With optB86b-vdW, we obtain for the (0001) face of YLa3 in P6_3/mmc (t_film = 6.0 Å) an average DOS within approximately ±0.2 eV of the Fermi level of 1.856 states/eV per atom.
Calculations on the (100) face of NiCoGeSi in P2_1 (t_film = 9.0 Å) with DFT (PBE) yield an average DOS within approximately ±0.2 eV of the Fermi level of 0.543 states/eV per atom.
Calculations on a (100)-oriented film of Ta6C5Si (~10 Å thick ({110} of the parent cubic lattice), outermost Ta replaced by Nb) with DFT (r2SCAN) yield an average DOS within approximately ±0.2 eV of the Fermi level of 0.370 states/eV per atom.
With DFT (PBEsol), we obtain for a (110)-oriented film of RuHf (thickness ~9 Å, Zr replacing the outermost Hf atoms) an average DOS within approximately ±0.2 eV of the Fermi level of 0.712 states/eV per atom.